Crystal	Space group	Case	Functional	Electron effective mass m* [m_0]
trigonal Mg2ZnO3	P3m1, No. 156	-2.4% biaxial strain parallel to (0001), zero out-of-plane strain	mBJ	0.46